DFT results

GGA-PBEsol run on Li2Na2ZrS3Se [P1, #1] (remark: doubtful: it relaxed to a cell whose proportions differ from the given one's by over 8%) finished: static dielectric constant = 7.0
r²SCAN run on ReB2-type RuB2, +1% axial strain in the [0001] direction finished: mean transverse strain = -0.250 %
WC run on VMnIrNi [Pmmm, #47], +1% axial strain in the [100] direction (remark: doubtful) finished: net magnetic moment = 0.44 μB/atom
DD-PBE0 run on ScBiSbInO6 [R3, #146], 8 GPa finished: calculated band gap = 3.88 eV
GGA-PBEsol run on NaAgPtCl6 [P312, #149] finished: volume = 24.9 Å³/atom
TPSS run on Ag3BiSe4 [P-43m] finished: formation energy = -0.02 eV/atom
vdW-DF2 run on HfIr2In [P4/mmm, #123] finished: volume = 18.5 Å³/atom
GGA-PBEsol run on ZnSe [P3m1, #156], (0001) plane strained biaxially by +3%, remaining dimensions unchanged finished: lowest optical phonon at the zone centre (negative if imaginary) = 25.85 cm⁻¹